Simulation summary

| Formula | Space group | Case | Method | Substitution energy [eV] |
|---|---|---|---|---|
| trigonal Au$_{2}$Bi$_{3}$Cu$_{4}$Sn$_{3}$ | P3m1 | substitutional Ag impurity at the Au site (AgAu) (next to 6 Bi and 2 Cu), 1 in 6 | PET-MAD-S 1.6 (machine-learned potential) | 0.33 |